Computed values

low-density a-InGaZnO4 model with ρ = 5.53 g·cm⁻³, 12 O atoms (those within 4 Å of the defect) at interstitial H (charge -1; as H on metal; nearest metals In at 1.9 Å, In at 2.3 Å, Ga at 3.2 Å, In at 3.2 Å and In at 3.3 Å) / r²SCAN (remark: not checked against measurements; a learned potential made the glass; usually not the lowest form at this charge; without the cell's charged background, about 0.2 eV higher per unit of positive charge) / average O 1s XPS binding-energy shift (initial-state approximation, referenced to the same atoms without the defect): -0.11 eV